{"formula": "(111) face of iridium with one silicon atom incorporated substitutionally in its first atomic layer", "xc": "rev-vdW-DF2", "remark": "this method missed its lab check on pure metals", "substitution energy (Si taken from solid Si, Ir returned to solid Ir) [eV]": -1.05, "segregation energy (from the like site 4.4 Å deep, negative if this site is favored) [eV]": -0.86}
{"formula": "aqueous conversion of [Ba(H3SiO4)(H2O)7]⁺ (dodecahedral, singlet, ligand bound by 1 OH, protonated at O ×2 and coordinated O) to [Ba(H3SiO4)(H2O)8]⁺ (capped square antiprismatic, singlet, ligand bound by 1 OH, protonated at O ×2 and coordinated O)", "case": "balanced by liquid water; ligand, in any protonation state: silicate", "xc": "r²SCAN-D4/SMD//B3LYP-D4 with no outer waters", "remark": "not checked against measurements", "standard Gibbs energy change at 25 °C [kJ/mol]": 4.3}
{"formula": "beta-Ga2O3", "sg": "C2/m", "case": "vacant O lattice site, O site with CN = 4, charge q = 0, n_def = 1×10²⁰ cm⁻³, T = 300 K, within the RTA", "xc": "r²SCAN + T-matrix and Boltzmann transport", "remark": "this method missed its lab check; a lower structure may have been missed; this charge state may not be the stable one", "phonon frequency (below which 50% of the heat is carried) [THz]": 2.1, "phonon mean free path (below which 50% of the heat is carried) [nm]": 77}
{"formula": "HI bound to the Si-terminated (210) face of TiSi (unit cell with b < c < a)", "xc": "r²SCAN+rVV10//rev-vdW-DF2", "remark": "the same calculation in rev-vdW-DF2 missed its lab check", "adsorption energy (negative if bound) [eV]": -0.69}